formula, space group, theory, remark, formation energy [eV/atom]
SrCu₂S₂, I4/mmm, optB88-vdW, -, -1.11
Ta2SnSe4, Imm2, SOGGA, -, -0.73
SnZnSSe, P63mc, HSE, -, -0.49
ScAl₂GeNO, R3̄m, GGA-PBEsol, -, -1.40
CaPtSi₃, Cmmm, TM, -, -0.60
MoNi₃Si₅, P3m1, RPA@r²SCAN, -, -0.17
Ga₂InPAs₂, Imm2, rSCAN, doubtful: it includes the strain energy of another functional's geometry, -0.44
RuNi₃Cu₄, Cmm2, GGA-PBEsol, -, 0.13